Calculated properties

## alpha-molybdenum monoboride(110) surface, 5.5 Å thin film
LDA results
work function Φ: 5.23 eV

## FeSi-type RuSi (P213), (001) surface, 7.1 Å film
r²SCAN results
work function Φ: 4.69 eV

## hcp copper(0001) surface, 10.3 Å thin film
r²SCAN results
work function Φ: 4.85 eV
experiment: Cu (phase not stated): work function = 4.65 eV (polycrystal or average over low-index faces)

## Sc3In2N5 (C2/m), (100) surface, 4.6 Å film
PBEsol results
work function Φ: 5.05 eV

## C49-titanium disilicide(001) surface, 5.4 Å thin film
PBE results
work function Φ: 4.42 eV
experiment: TiSi2 (Fddd): work function = 3.95 eV

## HfSnSeSTe2, sheet
PBEsol results
work function Φ: 5.58 eV

## MoSTe, Br atom occupying a Te lattice site (Br_Te) in a sheet, 1 out of 12
r²SCAN results
remark: doubtful
work function Φ: 4.88 eV

## TiCoNiAl (P4mm), (110) surface, 4.1 Å film
PBE results
work function Φ: 4.12 eV

## TaSiC2 (P3m1), (11-20) surface, 4.8 Å film
PBE results
work function Φ: 4.23 eV

## tetragonal Cu2AgNi(100) surface (I-4m2, #119), 7.4 Å thin film
r2SCAN+rVV10 results
work function Φ: 4.64 eV

## rhombohedral Bi2Nb3Ti3(10-10) surface (R32, #155), 4.3 Å thin film
r²SCAN results
work function Φ: 3.84 eV

## Fe2SiP (Pmc21), (010) surface, 17.7 Å film
PBEsol results
remark: doubtful
work function Φ: 4.38 eV

## cubic CdH2(111) surface (Fm-3m, #225), 14.6 Å thin film
PBEsol results
remark: doubtful: the cells may differ in a second way, such as a distortion that only some of them made, so their differences needn't come from the stated change
work function Φ: 4.33 eV

## hexagonal disilver oxide(10-10) surface, 11.1 Å thin film
PBE results
work function Φ: 5.15 eV

## NiGa2S4, neutral Ga vacancy in a sheet, 28-atom cell
PBE results
remark: doubtful
work function Φ: 6.20 eV

## GaTlSSe, Cd atom occupying a Tl lattice site (Cd_Tl) in a sheet, 25% Cd-doped
r2SCAN+rVV10 results
remark: doubtful
work function Φ: 5.86 eV

## rhombohedral metallic silver (Ag) (R-3m, #166), (0001) facet, 21.3 Å thin film
r²SCAN results
remark: doubtful
work function Φ: 4.47 eV
experiment: Ag (Fm-3m): work function = 4.26 eV (flagged relatively uncertain, photoemission)

## rocksalt titanium(III) nitride(001) surface (Fm-3m, #225), 8.4 Å thin film
PBE results
work function Φ: 2.75 eV
experiment: TiN (Fm-3m): work function = 4.6 eV

## monoclinic Bi2In2Ni3(110) surface (C2/m, #12), 11.9 Å thin film
r²SCAN results
work function Φ: 4.26 eV

## cubic ReSTe(001) surface (F-43m, #216), 5.0 Å thin film
PBEsol results
work function Φ: 4.81 eV

## TiNiGe2, (110) film, about 10 Å thick (on the ordered crystal's own axes), with Pt for the outermost Ni
PBEsol results
work function Φ: 4.62 eV

## cubic FeMn(110) surface (Pm-3m, #221), 3.9 Å thin film
PBEsol results
remark: doubtful
work function Φ: 4.68 eV

## monoclinic Ni2Pt(010) surface (P21/m, #11), 4.0 Å thin film
PBE results
work function Φ: 4.78 eV

## elemental antimony (Sb), (0001) slab, ≈15-Å-thick layer
PBEsol results
work function Φ: 4.23 eV

## cubic NiNbSi(110) surface (F-43m, #216), 4.0 Å thin film
WC results
work function Φ: 4.20 eV

## tetragonal VNb2CN2(001) surface (I4/mmm, #139), 20.0 Å thin film
PBE results
work function Φ: 3.04 eV

## MnP-type chromium(III) phosphide(100) surface, 8.0 Å thin film
PBEsol results
remark: doubtful
work function Φ: 4.99 eV

## tetragonal strontium iron arsenide (SrFe2As2) (I4/mmm, #139), (101) facet, 11.3 Å thin film
LDA results
remark: doubtful
work function Φ: 4.60 eV

## trigonal Al3Cu2(10-10) surface (P-3m1, #164), 10.8 Å thin film
PBE results
work function Φ: 4.56 eV

## rhombohedral V2CO(11-20) surface (R-3m, #166), 8.7 Å thin film
PBE results
work function Φ: 3.91 eV

## orthorhombic W2TaCN2(010) surface (Amm2, #38), 13.2 Å thin film
PBE results
work function Φ: 4.60 eV

## C54 titanium digermanide(001) surface (Fddd, #70), 8.7 Å thin film
LDA results
work function Φ: 4.37 eV